Calculated properties

* beta-silicon nitride, Ir<sub>i</sub>, charge 0, spin 1/2, about C1 symmetry, nucleus: Ir with 3 N at 2.23 to 2.43 Å and 1 Si at 2.34 Å, part of the defect and with the most spin: HSE06 (remark: transition-metal guests' couplings missed their lab check; much of the isotropic part may be the PAW potential's error; the PAW potential made test molecules' isotropic parts too large; the orbital term is left out, and may be large; the isotropic part lacks core polarization; in a test radical the isotropic part was over 25% off the all-electron value) A<sub>iso</sub>(¹⁹³Ir) 114 MHz
* alpha-quartz germania, Ti<sub>Ge</sub>, total magnetic moment 1 μB for q = +1 and 0 μB for q = 0: HISS (remark: the same atoms are lower as another defect; the carrier changes its orbital on the way; such barriers missed their lab check, and real ones can be far lower) Marcus barrier for hole capture in charge state 0 0.06 eV